1. IrRuGa2 [Fm-3m, #225]: PBEsol VRH Poisson's ratio 0.308, longitudinal acoustic velocity (polycrystalline average) 5.354 km/s, isotropic aggregate V_S 2.822 km/s, Debye temperature Θ_D from the average sound velocity 394.3 K
2. In3Nb4 [I4/mmm, #139]: PET-OMat-S (machine-learned potential) G_VRH 42.70 GPa, VRH Young's modulus 113.4 GPa, elastic stiffness constant C11 158.8 GPa, elastic stiffness constant C12 116.5 GPa, elastic stiffness constant C13 73.95 GPa, elastic stiffness constant C33 152.4 GPa
3. GaRuCr [P3m1, #156]: PBEsol (remark: doubtful) isotropic aggregate V_S 2.707 km/s, Debye temperature Θ_D from the average sound velocity 384.6 K
4. Zn7Cu [Fmmm], -4.5% biaxial strain in the (010) plane: LDA (remark: doubtful: the k-mesh, or the interpolation on it, may be too coarse) density of electronic states g(E) within roughly 0.2 eV on either side of the Fermi level 0.273 states/eV per atom
5. FeTe [I4/m, #87]: PBEsol+DMFT highest long-lived on-site d-electron moment in the paramagnetic (PM) phase 2.146 μB, highest instantaneous on-site magnetic moment of the d electrons 2.540 μB
6. HgV8 [I4/mmm, #139]: PET-MAD-S 1.6 (machine-learned potential) volume per atom 14.1 Å³ per atom
7. In4ScY3 [Im-3m, #229]: TPSS density of electronic states g(E) within roughly 0.2 eV on either side of the Fermi level 0.536 states/eV per atom
8. In3Pd4 [R-3, #148], +0.75% uniaxial strain parallel to [1-100]: PET-OMAD-S (machine-learned potential) volume per atom 16.8 Å³ per atom
9. Mo2SSe3 [P3m1]: PET-OMat-S+D3(BJ) (machine-learned potential) frequency of the lowest Γ-point optical mode (negative values denote imaginary frequencies) 26.12 cm⁻¹
10. CoNiCu [P3m1]: MACE-MPA-0 (machine-learned potential) frequency of the lowest Γ-point optical mode (negative values denote imaginary frequencies) 105.2 cm⁻¹
11. BiAcK2S4 [P2/m, #10]: r²SCAN (remark: doubtful) directional harmonic mean hole mass ⟨1/m_h*⟩⁻¹ 1.217 m_0
12. Co4Ga3Sn [P4/mmm], -0.75% uniaxial strain along [100]: PET-OMAD-S (machine-learned potential) total energy per atom referenced to zero strain 0.311 meV/atom, uniaxial stress (tension positive) -1.156 GPa
13. Pt3Pd3Cr2 [Fmmm, #69], NM calculation: PBEsol a-axis lattice constant 7.612 Å, unit-cell parameter b 7.672 Å, c-axis length 7.639 Å, theoretical density 15.02 g cm⁻³, mean nearest-neighbour distance 2.696 Å
14. NpCs2Cl6 [Fm-3m, #225]: MS-PBEl largest single-site spin moment (m_max) 3.046 μB
15. IrRhSrGe2 [I-4m2, #119], +1.5% equibiaxial strain in (110): LAK volume per atom 20.3 Å³ per atom
16. CrHfZr4N6 [C2/m, #12]: HSE06 density of electronic states g(E) within roughly 0.4 eV on either side of the Fermi level 0.222 states/eV per atom, spin polarization near E_F -19.63 %, largest single-site spin moment (m_max) 2.056 μB
17. VCaNO2 [I4/mcm, #140]: LDA volume per atom 10.2 Å³ per atom
18. Al4N3P [Amm2, #38]: rSCAN (remark: doubtful: it includes the strain energy of another functional's geometry) ΔE_f -1.09 eV per atom
19. ZrAg2Rb2Se4 [C222, #21]: HSEsol calculated smallest valence-to-conduction band gap at the same k-point 2.926 eV, median photon energy of the optical transitions 6.038 eV
20. WSe2 [P-6m2, #187], +3% equibiaxial strain in (0001): LDA average electron effective mass 0.44 m_0
21. Mg2HgS2Se [P3m1, #156]: HSE06 calculated smallest valence-to-conduction band gap at the same k-point 1.616 eV
22. Ni2Pt2Pd3Mn3 [P4mm, #99]: HSE06 (remark: doubtful: it relaxed to a cell whose proportions differ from the given one's by over 8%) magnetic moment 1.61 Bohr magnetons per atom
23. Al6Ag6Ti [Immm, #71]: EAM (force field) frequency of the lowest Γ-point optical mode (negative values denote imaginary frequencies) -43.87 cm⁻¹
24. ordered Si0.25Ge0.75 [P3m1, #156]: PET-MAD-S 1.6 (machine-learned potential) volume per atom 22.2 Å³ per atom